First-principles data

r2SCAN run on W at the (11-23)[1-100] symmetric tilt grain boundary in hcp Ru, one solute atom per 0.83 nm² (remark: this method missed its lab check) finished: minimum segregation energy over all sites, relative to a substitutional site in bulk Ru (negative if bound) = -0.30 eV